Computed values

Q: What does r2SCAN+rVV10 give for Pb adatom on free-standing 1H-MoTe2 monolayer with a Mo monovacancy (remark: not checked against measurements; leaving the opening costs more)?
A: The through-plane migration barrier across the sheet from the deepest site is 1.65 eV.

Task: estimate the rev-vdW-DF2 on r2SCAN+rVV10 geometries result for one Ta atom on substrate-free monolayer 1H-MoSe2 with a Mo-centred vacancy including three of its first-shell Se atoms (cut from the top face) (remark: not checked against measurements; leaving the opening costs more).
Answer: through-plane migration barrier across the sheet from the deepest site 1.21 eV

Task: estimate the HSE06+rVV10 on r2SCAN+rVV10 geometries result for single V atom on unsupported graphene with a six-carbon hole (one ring) functionalized with F, one per rim atom on all 6 rim atoms (remark: not checked against measurements; leaving the opening costs more; a lower state that displaces an atom of the sheet isn't counted).
Answer: through-plane migration barrier across the sheet from the deepest site 0.66 eV

Q: What does rev-vdW-DF2 on r2SCAN+rVV10 geometries give for lone Ag atom on a substrate-free pristine InSe single layer (remark: not checked against measurements)?
A: The through-plane migration barrier across the sheet from the deepest site is 0.74 eV.

Q: What does rev-vdW-DF2 on r2SCAN+rVV10 geometries give for single Ga atom on freestanding 1T-HfS2 monolayer with two S vacancies at nearest sites on opposite faces (remark: not checked against measurements; may not be converged; assumes that the spin changes freely)?
A: The through-plane migration barrier across the sheet from the deepest site is 0.61 eV.